Within PBE, Y₂FeAlO₆ in P4/mmm, #123 (at 12 gigapascals) is found to have a net magnetic moment μ of 0.2 μB/atom.
Within PET-OMat-S (machine-learned potential), AgFeC₂O₆ in R3̄, #148 (remark: not the ground state) is found to have a lowest zone-centre optic mode frequency (negative when imaginary) of 94.20 cm-1.
Within MACE-MPA-0 (machine-learned potential), As₂AlNP₂ in P3m1, #156 (remark: doubtful: it relaxed to a cell whose proportions differ from the given one's by over 8%) is found to have a volume of 21 Å^3/atom.
Rb3BiSbCl9 in P3m1 (on the lattice of Cs3BiSbCl9) was studied in HSE06@PBE, where its calculated Eg equals 3.5 eV.
Within r2SCAN+D4, InGaTe₃ in C2/m, #12 (remark: doubtful) is found to have a DOS within ~0.2 eV of EF of 0.123 states/eV per atom.
Within PBE, ordered Sn₀.₁₂₅Si₀.₈₇₅ in R3, #146 (using the GeSi₇ cell parameters) is found to have a DOS within ~0.2 eV of EF of 0.131 states/eV per atom.
FeCo₉ in Amm2, #38 was studied in LDA, where its net magnetic moment μ equals 1.6 μB/atom.
Within PBEsol, ordered Sn₀.₃₇₅Ge₀.₃₇₅Si₀.₂₅ in P3m1, #156 (at 3 gigapascals) is found to have a volume of 25 Å^3/atom.
PbTiO3 in R3m was studied in PBEsol, where its calculated smallest valence-to-conduction band gap at the same k-point equals 2.224 eV.
Within AM05, TiMoAl₆ in Cmmm, #65 (remark: doubtful: it includes the strain energy of another functional's geometry) is found to have an enthalpy of formation of -0.4 eV per atom.
Within PBEsol, RhPtO₄ in Pmmm, #47 (biaxial ε∥ = -2.4%, (001) plane) is found to have a DOS within ~0.4 eV of EF of 0.527 states/eV per atom.
Within SevenNet-0 (machine-learned potential), Zn₃GaAlO₆ in R3m, #160 (under uniaxial strain of -3% in the [0001] direction) is found to have a volume of 11 Å^3/atom.
ordered PbSe₀.₂₅Te₀.₇₅ in R3̄m, #166 (under uniaxial strain of -3% in the [112̄0] direction) was studied in PET-MAD-S 1.6 (machine-learned potential), where its volume equals 33 Å^3/atom.
Within GFN1-xTB (tight binding), zinc-blende aluminum arsenide in F4̄3m, #216 (under uniaxial strain of +1.5% in the [111] direction) is found to have an energy difference ΔE with respect to the unstrained lattice of 1.414 meV atom⁻¹ and a uniaxial stress (+ tensile, − compressive) of 1.420 GPa.
Experiment gives unstrained AlN (P63mc) an electronic permittivity of 4.6. Within PBEsol, wurtzite aluminum nitride in P6₃mc, #186 (biaxial ε∥ = -1.6%, (101̄0) plane) is found to have a lowest zone-centre optic mode frequency (negative when imaginary) of 234.2 cm-1 and a one-third of the trace of the high-frequency dielectric tensor of 4.536.
A nanosheet of ordered Hf₀.₅Zr₀.₅Se₃ (strained +1% along both in-plane axes) was studied in PBEsol, where its calculated smallest valence-to-conduction band gap at the same k-point equals 0.586 eV.